Calculated properties

gaseous LuBr⁺, doublet, cation of: lutetium monobromide; ωB97X-D3(BJ); r(Lu-Br) 2.414 Å
gaseous LuBr3⁻, doublet, anion of: lutetium tribromide; ωB97X-D3(BJ); Lu(center)–Br(ligand) distance 2.601 Å; smallest ∠(Br–Lu–Br) 113 degrees; ∠(Br–Lu–Br)_max 114 degrees
gaseous LuBr3, name: lutetium tribromide; ωB97X-D3(BJ); Lu(center)–Br(ligand) distance 2.524 Å; Br–Lu–Br angle 120 degrees
gaseous LuBr2⁺, singlet, cation of: lutetium dibromide; ωB97X-D3(BJ); Lu(center)–Br(ligand) distance 2.441 Å; Br–Lu–Br angle 116 degrees